Compound & Case & Theory & Remark & Length of the shortest Br-H···O H-bond, measured from the adsorbate H atom to the acceptor [Å] & Maximum change in Br–H bond length upon adsorption [Å] \\
\hline
HBr on AlN(0001) with 75% of top Al sites capped by OH and 25% by H2O & molecularly adsorbed at 1.00 per nm² & r2SCAN+rVV10 & the slab has an unscreened polarization field; the surface is metastable, as it has a lower form; at best metastable, as a reacted form is lower in r2SCAN+rVV10 & 1.98 & 0.018 \\